How well do first-principles methods describe K2TcCl6 (Fm-3m)?

Curie-Weiss temperature. Measurements give -87 K (face-centred cubic, K2PtCl6 type). Calculations give -76 K with r2SCAN linear response and -78 K with r2SCAN+rVV10.